Simulation summary

## P3PtTe4Y8 (R-3m)
PBEsol results
formation energy: -1.51 eV/atom

## Al3InP2Sb2 (P3m1)
HSE06 results
formation energy: -0.35 eV/atom

## GaRu3Ti2 (P4/mmm)
optPBE-vdW results
remark: doubtful: it includes the strain energy of another functional's geometry
formation energy: -0.65 eV/atom

## Nb2S6V (Cm)
HSE06+D3(BJ) results
formation energy: -1.25 eV/atom

## Sr2VN3 (C2/c)
r2SCAN+D3(BJ)-ATM results
remark: doubtful: it includes the strain energy of another functional's geometry
formation energy: -1.40 eV/atom

## Mg5S6Sr (C2/m)
r2SCAN results
formation energy: -1.75 eV/atom

## Co2NiRh (P4mm)
PBEsol results
formation energy: 0.06 eV/atom

## Ga2In2Se3Te (Pm), free-standing 2D crystal, 1L
rVV10 results
formation energy: -0.38 eV/atom

## Ge4S5Sb4Te5 (Cm)
BEEF-vdW results
formation energy: -0.14 eV/atom

## IrRu3 (P6_3/mmc)
r2SCAN results
formation energy: -0.06 eV/atom

## IrNb (Pmma)
rev-vdW-DF2 results
remark: doubtful: it includes the strain energy of another functional's geometry
formation energy: -0.51 eV/atom

## Cl5Cs2Zn (P4/mmm)
TM results
remark: doubtful: it includes the strain energy of another functional's geometry
formation energy: -1.49 eV/atom